Computed values

- a-In–Ga–Zn–O with cation ratio In:Ga:Zn = 1:2:1, hydroxyl's O at interstitial H (charge +1): LAK with a full core hole on r2SCAN geometries (remark: such values missed their lab check; a learned potential made the glass; some sites include a lasting rearrangement of the glass) onset of the O K-edge absorption (where the cross-section reaches 0.25 Mb, with 1 eV broadening, calibrated to ZnO's measured peak, mean over 15 sites) 533.69 eV, onset of the O K-edge absorption (where the cross-section reaches 0.25 Mb, with 1 eV broadening, calibrated to ZnO's measured peak, lowest of 15 sites) 532.90 eV, onset of the O K-edge absorption (where the cross-section reaches 0.25 Mb, with 1 eV broadening, calibrated to ZnO's measured peak, highest of 15 sites) 534.27 eV, scatter (1σ) of the onset of the O K-edge absorption (over 15 sites) 0.44 eV, centroid of the O K-edge absorption (over 528 to 548 eV, with 1 eV broadening, calibrated to ZnO's measured peak, mean over 15 sites) 539.46 eV, centroid of the O K-edge absorption (over 528 to 548 eV, with 1 eV broadening, calibrated to ZnO's measured peak, lowest of 15 sites) 538.95 eV
- gas-phase ion-pair formation e⁻ + GaH2(OEt) → GaH(OEt)⁺ + H⁻ + e⁻: ωB97M-V//ωB97X-D3(BJ) (remark: not checked against measurements) thermochemical threshold energy at 0 K 9.48 eV
- one Rh atom on free-standing monolayer 1T-SnS2 with one S vacancy in the upper face: rev-vdW-DF2 on r2SCAN+rVV10 geometries (remark: not checked against measurements; a trap on the path costs more to leave; from below, a trap on the path costs more to leave) barrier to pass through the sheet from where it lands (from above) 1.43 eV, barrier to pass through the sheet from where it lands (from below) 1.50 eV
- monoclinic hafnia [P21/c], interstitial ruthenium atom, charge +3, spin 1/2, about Ci symmetry, nucleus: Hf with 7 O at 2.03 to 2.22 Å, 3.83 Å from the atom with the most spin, mean of 2 alike: HSE06 (remark: hardly checked against measurements for such a metal; the isotropic part lacks core polarization) isotropic ¹⁷⁷Hf hyperfine coupling a 7.19 MHz, axial ¹⁷⁷Hf hyperfine coupling b (A∥ = a + 2b) 0.88 MHz
- NiSi [Pnma], free-standing 1.84 nm thick (010) film, 11 atomic layers, with 3.5 H atoms/nm² adsorbed in an ordered layer on the top face, 300 K, current along [100], by projection on atomic spheres: r2SCAN share of the ballistic conductance (on the adsorbed H) 0.1 %, share of the ballistic conductance (layer 1 from the top, Ni/Si) 10.0 %, share of the ballistic conductance (layer 2 from the top, Ni/Si) 8.1 %, share of the ballistic conductance (layer 3 from the top, Ni/Si) 8.0 %, share of the ballistic conductance (layer 4 from the top, Ni/Si) 8.3 %, share of the ballistic conductance (layer 5 from the top, Ni/Si) 8.7 %
- an isolated pair of neutral Pd and Re atoms, lowest electronic state found, spin-unrestricted: scalar-relativistic ωB97M-V (remark: unlike r2SCAN's) net number of unpaired spins (0.4 Å apart) 3, net number of unpaired spins (0.8 Å apart) 5, net number of unpaired spins (1.1 Å apart) 3, net number of unpaired spins (1.6 Å apart) 1
- bare (010) surface of α-MoO3, ligand transfer O* + NbF5 → O-NbF4* + F*, which hands F to a top Mo atom (originally bonded to 6 O), 1.29 nm² surface cell: rev-vdW-DF2//r2SCAN+rVV10 (remark: not checked against measurements; a higher saddle may lie on the way; a lower path may exist; the slab may be too thin) activation barrier (from the adsorbed state) 1.04 eV, transition-state energy (relative to the separated reactants) 0.55 eV, reverse barrier 0.36 eV, overall barrier (largest rise from any state to a later one) 1.04 eV
- alpha-silicon nitride, nitrogen-site carbon, substitutional site 2a, coordination number 3 with Si ligands, mean bond length at the site 1.73 Å: r2SCAN with HSE06 band edges (remark: this method missed its lab check) highest stable charge 1 e, lowest stable charge -1 e
- w-AlN with 6.25% Si and 2.08% compensating vacancies on the cation sublattice, no applied stress, one SQS realization with cell contents Al44Si3N48: r2SCAN+rVV10 mean Bader charge of Al 2.50 e, mean Bader charge of Si 3.16 e, mean Bader charge of N -2.49 e
- gaseous MoFCl3⁺, cation of: trichlorofluoromolybdenum: ωB97M-V//ωB97X-D3(BJ) ground-state spin multiplicity 2
- Ru2Al3 [I4/mmm], Al on Ru's site paired with one Ru vacancy: r2SCAN + transition-state theory with r2SCAN vibrations (remark: this method missed its lab check on diffusion in compounds; uses lower magnetic states in which it wasn't relaxed) log10 of the defect's own diffusion coefficient in cm²/s at 300 °C (along c) -29.6
- dissociation of adsorbed AlHI2 into adsorbed AlHI and I on the Al/Ni-terminated NiAl(110) surface: harmonic transition-state theory on RPBE//rev-vdW-DF2 log10 of the forward rate constant in s⁻¹ (200 °C) 11.2, log10 of the forward rate constant in s⁻¹ (300 °C) 11.4, log10 of the forward rate constant in s⁻¹ (400 °C) 11.5, log10 of the backward rate constant in s⁻¹ (300 °C, per site at unit coverages) 10.7, log10 of the reaction probability per collision from the gas (300 °C) 0.0
- palladium silicide [P-62m], randomly placed Pd atoms on Si sites, c = 3.2/100 per lattice site, or 10% relative to Si sites only, static ions, directional average: PBEsol + Kubo-Greenwood (remark: not checked against measurements; part may come from the host's own distortion; many defects may have changed form on relaxing) residual resistivity 73.8 μΩ cm, residual resistivity per defect concentration 23 μΩ cm per % of sites
- gaseous Mo(NtBu)Cl, name: (tert-butylimido)chloromolybdenum: ωB97X-D3(BJ) zero-point energy 3.487 eV
- clean cobalt (0001) surface, tricarbonyl(trimethylenemethane)ruthenium adsorbed on a full inhibitor layer of aniline (bound by aniline → C6H6N* + ½ H2; 2.0 per nm²), 1.47 nm² supercell: r2SCAN+rVV10 (remark: it binds more strongly between the inhibitors; the inhibitors move aside, over an unknown barrier) shortest distance from the molecule's H to an inhibitor's H 2.06 Å, height of the precursor's Ru above the undisturbed layer's top heavy atom 3.4 Å, net Bader charge of the adsorbed molecule -0.03 e
- H interstitial defect in amorphous InGaZnO4, q = -1, hydroxyl with O–Zn = 1.94 Å and O–Ga = 1.94 Å, next O at 1.67 Å from H: r2SCAN (remark: a learned potential made the glass; this method's wavenumbers just missed their lab check) harmonic O-H stretch wavenumber 3124 cm-1, O-H bond length 0.994 Å, Bader charge of H 0.62 e
- a-In–Ga–Zn–O with cation ratio In:Ga:Zn = 2:3:1, In atom (neighbours O at 2.10, 2.11, 2.16, 2.18 and 2.22 Å; nearest metal Ga at 3.14 Å; 2.83 Å from the defect) at interstitial H (charge 0; as H on metal; nearest metals Zn at 1.9 Å, Zn at 1.9 Å, In at 2.8 Å, In at 3.0 Å and Ga at 3.2 Å): HSE06 on r2SCAN geometries (remark: a learned potential made the glass; this form is never the stable one in HSE06) net s spin on the atom (in its PAW sphere) -0.001 electrons, net p spin on the atom (in its PAW sphere) -0.001 electrons, net d spin on the atom (in its PAW sphere) 0.001 electrons
- gaseous WSCl3, name: trichlorosulfidotungsten: binary-encounter-Bethe (BEB) theory on Hartree-Fock orbitals with an ωB97M-V threshold (remark: not checked against measurements; Hartree-Fock's electronic state may differ from DFT's) electron-impact ionization rate coefficient (Maxwellian electrons, kT = 2 eV) 3.7e-16 m³/s, electron-impact ionization rate coefficient (Maxwellian electrons, kT = 3 eV) 3.1e-15 m³/s, electron-impact ionization rate coefficient (Maxwellian electrons, kT = 5 eV) 2.1e-14 m³/s, electron-impact ionization rate coefficient (Maxwellian electrons, kT = 10 eV) 1.1e-13 m³/s
- disilicon dinitride oxide [Cmc21], silicon-site zinc, charge 0, spin 1, about C1 symmetry, nucleus: N with 2 Si at 1.73 to 1.74 Å and 1 Zn at 1.99 Å, with the most spin, mean of 2 alike: r2SCAN on HSE06 geometries quadrupole coupling eQVzz/h of ¹⁴N 4.23 MHz, net spin on the atom (in its Voronoi cell) 0.717 electrons
- inward transport of fluorine atoms at the (0001)-oriented ruthenium surface, 1.7 F atoms/nm², from its most stable site on the surface to that 2.15 to 4.3 Å deep: r2SCAN+rVV10 + harmonic transition-state theory on rescaled rev-vdW-DF2 geometries and vibrations (remark: not checked against measurements) log10 of the rate constant in s⁻¹ (200 °C) -72.9, log10 of the rate constant in s⁻¹ (300 °C) -58.2, log10 of the rate constant in s⁻¹ (400 °C) -47.9
- gas-phase reaction BH2(NEt2) → BH3 + EtN=CHMe: ωB97M-V//PBE0-D3(BJ) (remark: not checked against measurements; the saddle lies below the separated products) activation enthalpy at 298 K (one step) 206.0 kJ/mol, Gibbs energy of activation at 298 K and 1 bar (one step) 206 kJ/mol, Gibbs energy of activation at 500 K and 1 bar (one step) 205 kJ/mol, Gibbs energy of activation at 700 K and 1 bar (one step) 204 kJ/mol
- electron-induced heterolytic cleavage MoF5(NH2) → MoF4(NH2)⁺ + F⁻ in the gas phase: r2SCAN-D4//ωB97X-D3(BJ) (remark: not checked against measurements) thermochemical threshold energy at 0 K 9.45 eV
- clean copper (111) surface, reaction AlMe2(OiPr) → C5H12AlO* + H* (by C-H scission; AlMe2(OiPr) = isopropoxodimethylaluminium) at a full inhibitor layer of butanethiol (bound by BuSH → C4H9S* + ½ H2; 6.1 per nm²), 1.48 nm² supercell: r2SCAN+rVV10 (remark: not checked against measurements; a surface atom is drawn up, over an unknown barrier; from a constrained structure, not a true saddle) transition-state energy (relative to the separated reactants) 2.81 eV, activation barrier (from the adsorbed state) 3.18 eV, shift of the transition-state energy by the inhibitor (inhibited less uninhibited surface, each at its best site) 3.55 eV
- elementary step Rh(cyclo[CH2CHCHCHCHCH])(ads) → Rh(ads) + cyclo[CH2CHCHCHCHCH](ads) on the Rh(111) surface: rev-vdW-DF2 (remark: DFT didn't follow the whole path) Rh-C distance in the transition state (breaking bond) 2.10 Å, magnitude of the transition state's imaginary frequency (rigid slab) 105 cm-1, net Bader charge on the adsorbate in the transition state 0.08 e, zero-point correction to the forward barrier -0.02 eV
- ferroelectric lithium niobate [R3c], interstitial magnesium atom: DD-RSH-CAM (remark: a lower state may be missing; the guest may have taken a host atom's site; a further charge may be stable; this method missed its lab check) highest stable charge 2 e
- otherwise H-covered Al0.25Ga0.75N(0001), reaction CH3* + H* → CH4(g) (recombinative desorption) at two neighbouring top atoms (Ga-CH3 and Ga-H), H on three top atoms in four, 1.04 nm² cell: RPBE//r2SCAN+rVV10 (remark: not checked against measurements; one random arrangement of the alloy) reaction energy (to the separated products) 1.45 eV, reaction energy (to the adsorbed products, before desorption) 1.66 eV, desorption energy of the gaseous product -0.22 eV
- a-In–Ga–Zn–O with cation ratio In:Ga:Zn = 1:3:2, O atom (bonded to 2 Ga and 1 Zn at 1.84 to 1.92 Å) (the higher in coupling of 2 such), sample 5, generated by quenching, no defect introduced: r2SCAN with semicore states (remark: such values missed their lab check; a learned potential made the glass) quadrupole coupling C_Q of ¹⁷O 4.82 MHz
- adsorbate-free Ir(111), N atom (bonded to O, and to 3 Ir of the surface) of intact adsorbed NO, 0.98 nm⁻² coverage: r2SCAN ΔSCF on r2SCAN+rVV10 geometries core-level N 1s binding energy (from the Fermi level, calibrated to one measured line) 400.53 eV
- Co substituting for Si at the coincidence interface of B20 CoSi(001) with Ti(0001), 1 antisite/1.15 nm², supercell matching 6:15 surface cells, rotation θ = 0°, ε(Ti) = 3.4%, -0.5%: r2SCAN (remark: this method missed its lab check; an idealized interface, with no sites tried inside the Ti; the partner has distorted; a lower structure may exist; the host has moments that may be an artifact; the interface was relaxed in a higher electronic state; the conductor would break within itself first) Rice-Wang change in the work of separation per antisite atom (negative if embrittling) (antisite atom on the CoSi fracture surface) 0.43 eV, change in the work of separation per area (antisite atom on the CoSi fracture surface) 0.06 J/m²
- amorphous In-Ga-Zn oxide (In:Ga:Zn = 3:1:1), O atom (bonded to 2 In, 1 Ga and 1 Zn; 3.76 Å from the defect) at interstitial H (charge +1; as a hydroxyl; nearest metals In at 2.6 Å, Zn at 2.7 Å, In at 2.7 Å, Ga at 2.7 Å and In at 2.8 Å): r2SCAN (remark: not checked against measurements; a learned potential made the glass; without the cell's charged background, about 0.2 eV higher per unit of positive charge; with the core hole its sign may differ) initial-state O 1s binding-energy shift (relative to its element's mean in the defect-free film) 0.47 eV, initial-state O 1s binding-energy shift (relative to the same atom without the defect) 0.41 eV
- low-density a-SiO2 with one extra Al atom, most stable site in each amorphous cell, cell-averaged: r2SCAN+rVV10 on r2SCAN geometries (remark: not checked against measurements; the glass is a bond-switching model) transition level above valence band (+1/0) 4.03 eV
- polar orthorhombic (Pca21) ZrO2 with N on 3.12% of the anion sites and F on 3.12% of the anion sites, fully relaxed Zr32O60N2F2 supercell, single-domain, x_1 along the long axis and x_3 along P, with P referenced to fluorite: LDA (remark: not checked against measurements) elastic constant C44 84 GPa, elastic constant C55 91 GPa, elastic constant C66 125 GPa